Calculated properties

crystal	symmetry	functional	remark	highest-frequency Γ mode without LO–TO splitting [cm^-1]
CdPb4SnTe6	#164	PBE	without LO-TO splitting	123